Task: estimate the r2SCAN result for a sheet of WMoSe2STe (remark: doubtful: it includes the strain energy of another functional's geometry).
Answer: energy of mixing from WMoS3Te and WMoSe3Te as such sheets 7.910 meV/atom

Q: What does PBE give for an isolated sheet of MoWSeS2Te?
A: The energy of mixing from WMoS3Te and WMoSe3Te as such sheets is 15.79 meV/atom.